First-principles data

Q: What does HISS give for substitutional Cl at the O site in a-InGaZnO with In:Ga:Zn = 1:4:1 (remark: a learned potential made the glass; not checked against measurements; some of its traps are shallow in r2SCAN, and may ionise in a larger cell)?
A: The σ[ε(+1/-1)], site-to-site is 0.28 eV.

Q: What does r²SCAN+rVV10 give for a bilayer of boron phosphide on MoSSe (S-Mo-Se from the bottom) with its upper layer shifted 1/6 of the cell's long diagonal from AbA Ac stacking (sites lettered from the bottom, anions in capitals, strained to a common lattice, AbA Ba is at 1/3) (remark: not checked against measurements)?
A: The relative stacking energy (reference: AbA Ba) is 12.87 meV per unit cell, the perpendicular distance between facing atomic planes of neighbouring layers is 3.735 Å and the potential step ΔV (upper minus lower vacuum) is 841.5 mV.

Q: What does LC-ωPBE-D3(BJ)/SMD//B3LYP-D4 give for neutral Si–O bond hydrolysis in Si(OSiH3)(OH)2–OSiH3 (SiO2 cluster model) in water (associative pathway in pure water, 2 extra explicit H2O) (remark: this method missed its lab check; in ωB97M-V/SMD it lies below a neighboring minimum, so is no barrier from that side)?
A: The G(TS2) − G(separated reactants) for H transfer at 25 °C is 87.4 kJ mol⁻¹ and the free energy of TS3 with respect to the isolated reactants at 25 °C for Si–O bond cleavage with 2 hydrogen transfers is 89.6 kJ mol⁻¹.

Task: estimate the r²SCAN on HSE06 geometries result for Co on Ti's site in anatase TiO2 in I41/amd (charge 0, spin 1/2, about C2v symmetry, nucleus: O with 1 Co at 1.92 Å and 2 Ti at 1.92 Å, 1.92 Å from the atom with the most spin) (remark: a lower, rearranged state exists; the sign means little, as η is near 1).
Answer: ¹⁷O C_Q -3.99 MHz

Task: estimate the transition-state theory on RPBE result for a single C adatom on the Al(100) surface (remark: the same calculation in r2SCAN+rVV10 missed its lab check on barriers; the prefactor is assumed, and may be tenfold off).
Answer: k_hop per path along the easiest direction (T = 25 °C) 67 s⁻¹, k_hop per path along the easiest direction (T = 100 °C) 13000 s⁻¹, k_hop per path along the easiest direction (T = 250 °C) 6.1e+06 s⁻¹ and k_hop per path along the easiest direction (T = 400 °C) 1.9e+08 s⁻¹

Q: What does PBEsol (partly with r²SCAN force constants) + T-matrix give for interstitial Fe in wurtzite GaN in P63mc (charge +3, 5 unpaired electrons) (remark: not checked against measurements; the defect's scattering is probably a little low; a charged defect's resonance can depend on the cell's size; leaves out scattering by the defect's spin or reorientation)?
A: The lowest phonon scattering resonance frequency (sharp or broad) from phase-shift analysis is 3.0 THz.

Task: estimate the r²SCAN on HSE06 geometries result for the Si–Ti complex (Si_Hf–Ti_Hf) in hafnon (hafnium(IV) silicate) (charge -1, spin 1/2, about Cs symmetry, nucleus: O with 1 Si at 1.63 Å, 1 Ti at 2.11 Å and 1 Hf at 2.23 Å, 2.11 Å from the atom with the most spin, mean of 2 alike).
Answer: ¹⁷O C_Q -3.03 MHz and ∫(ρ↑ − ρ↓) dV over the atom's Voronoi cell -0.002 electrons

Q: What does r²SCAN+rVV10 give for the ligand transfer F* + Ga(CH3)3 → CH3* + GaF(CH3)2, which hands CH3 to a top Al atom (originally bonded to 6 F) on α-AlF3(01-12) at the hexacoordinated surface site (lateral cell area of 1.92 nm²)?
A: The C-Al distance of the newly formed bond in the product is 1.95 Å.

Q: What does r²SCAN+rVV10//rev-vdW-DF2 give for the reaction Ru(cyclo[CH2CHCHCHCHCH])* → Ru* + cyclo[CH2CHCHCHCHCH]* on Ru(10-15) precovered with 11.8 O per nm² (simulation cell of 1.35 nm² in the surface plane) (remark: this method puts whole depositions too far uphill; the layer rearranges into a higher form than its reference, and a lower one may exist; an adsorbed state may be short-lived; the search may have missed a lower arrangement of the layer)?
A: The reaction energy E_rxn, non-interacting separate adsorbates is 0.38 eV.

Q: What does BEEF-vdW on rev-vdW-DF2 geometries give for an ordered monolayer of the silanetriol C8H20O3Si (O-H* + R-Si(OH)3 → O-Si(OH)2R* + H2O, R = octyl) on Si(111), with one OH on each top Si atom (molecules packed at 3.91 per nm², 2 to a cell) (remark: this kind of calculation missed its lab check; such changes were mostly too negative; the silanes aren't cross-linked)?
A: The WF shift vs. uncoated substrate (flat-band vacuum-level step) is 0.52 eV.

Task: estimate the HSE06 on r²SCAN geometries result for the recoil ejection of HfF4 from the surface of rearranged form of fluorinated monoclinic HfO2(-111), with F, then modified (O replaced by 2 F: 4.6 per nm²) (outward kick normal to the surface on all of HfF4 including shared ligands, 2 Hf-F and 2 F-Hf bonds to the surface, Hf 1.26 Å below the highest atom, A = 1.31 nm², T = 0 K) (remark: not checked against measurements).
Answer: neutral HfF4 removal energy at frozen geometry 5.45 eV

Q: What does r²SCAN+rVV10//rev-vdW-DF2 give for the reaction Cu(acac)2(g) + 1/2 (CH3)2NNH2(g) → Cu(s) + 4/3 Hacac(g) + 2/3 CH3CCH(g) + 2/3 CH2CO(g) + 1/2 CH2NH(g) + 1/2 HCN(g) + 2/3 H2O(g) (Hacac: acetylacetone (enol), acac: acetylacetonate) (remark: this method missed its lab check, putting depositions too far uphill)?
A: The E_elec(products) − E_elec(reactants) is 2.61 eV, the Gibbs free energy of reaction at 200 °C and 1 bar partial pressure of each gas is 0.07 eV, the Gibbs free energy of reaction at 300 °C and 1 bar partial pressure of each gas is -0.39 eV and the Gibbs free energy of reaction at 400 °C and 1 bar partial pressure of each gas is -0.86 eV.